Calculated properties

With PBEsol, we obtain for Ni transport along the Σ9 (221) symmetric [1-10]-tilt grain boundary in face-centered cubic Cu (remark: the same calculation in r2SCAN missed its lab check) an energy of the substitutional Ni above the most stable state of Ni there of 0.00 eV, an energy of the pair of substitutional Ni and a vacancy on Cu sites above the most stable state of Ni there of 0.69 eV and an energy of the Ni interstitial or interstitialcy above the most stable state of Ni there of 0.98 eV.